Calculated properties

Sc5Ge3 (P6_3/mcm, #193)
functional: r²SCAN
G-modulus: 73 GPa
Young modulus: 172 GPa

(110)-oriented L21 Fe2TaGa surface, nonmagnetic calculation
functional: r²SCAN+rVV10
E_surf: 3.3 J/m2

(11-1)-oriented CaNd3Ru4O12 surface (Pm, #6)
functional: r²SCAN
E_surf: 1.6 J/m2

Lu3ThV4O12 (Pm, #6)
functional: r²SCAN
ΔE_f: -3.3 eV/atom

Ba3SnSi3Se (Cc, #9), start: r²SCAN
functional: G0W0@r²SCAN
G0W0-corrected r2SCAN minimum direct band gap: 1.30 eV
r2SCAN-based G0W0 direct–fundamental gap difference: 0.00 eV

Si6C6H7 (Cm, #8)
functional: r²SCAN
average volume per atom: 11 A^3/atom

(001)-oriented NdTmO2Te surface (I4mm, #107)
functional: r²SCAN
remark: may be polar
E_surf: 0.8 J/m2

Ti3PtC2 (P6_3/mmc, #194)
functional: r²SCAN
G-modulus: 98 GPa
Young modulus: 256 GPa

CrPt4Ga2 (P2/m, #10)
functional: r²SCAN
ΔE_f: -0.5 eV/atom

K4Bi3SbO12 (P-1, #2)
functional: r²SCAN
bulk modulus B_0: 65 GPa

(100)-oriented ScTiFe4 surface (F-43m, #216)
functional: r²SCAN
E_surf: 2.4 J/m2

(20-1)-oriented InTe surface (C2/m, #12), against: TiO2
functional: HSE06, as a correction to r²SCAN+rVV10
ionization potential from the HSE06 hybrid functional: 5.15 eV
HSE06 electron affinity: 3.88 eV